DFT results

intermetallic Zr₈Ru₃Zn (P422) | r²SCAN (remark: the crystal is unstable) | energy release (−ΔE) on reactive uptake of H₂: 2.49 eV per molecule
Ti2MoTl (P4/mmm) | r²SCAN | energy release (−ΔE) on reactive uptake of H₂: 1.41 eV per molecule | first-step gravimetric H₂ capacity: 0.89 %
ScZr9Al2 (P4/mmm) | r²SCAN (remark: the crystal is unstable) | energy release (−ΔE) on reactive uptake of H₂: 3.00 eV per molecule
niobium germanide (Nb₅Ge₃) (I4/mcm) | r²SCAN (remark: the crystal is unstable) | energy release (−ΔE) on reactive uptake of H₂: 1.07 eV per molecule
intermetallic Ti₃MoRh (I4mm) | r²SCAN (remark: the crystal is unstable) | energy release (−ΔE) on reactive uptake of H₂: 1.94 eV per molecule
intermetallic Zr₂Ir (I4/mcm) | r²SCAN (remark: the crystal is unstable) | energy release (−ΔE) on reactive uptake of H₂: 1.91 eV per molecule
zirconium copper germanide (Zr₄CuGe) (P4/mcc) | r²SCAN (remark: the crystal is unstable) | energy release (−ΔE) on reactive uptake of H₂: 2.03 eV per molecule
omega-phase Zr | r²SCAN | energy release (−ΔE) on reactive uptake of H₂: 1.95 eV per molecule | first-step gravimetric H₂ capacity: 1.10 %